Na3Sc2RhO6 in C2/m, no. 12 was studied in r2SCAN, where its ΔE_f equals -2.52 eV per atom.
AgPuO4 in C2/m, no. 12 was studied in r2SCAN+U, where its ΔE_f equals -1.74 eV per atom.
Within r2SCAN, NaCuPaSe3 in Cmcm, no. 63 is found to have a ΔE_f of -1.29 eV per atom.
Mo4BeB3 in Pmm2, no. 25 was studied in r2SCAN, where its ΔE_f equals -0.47 eV per atom.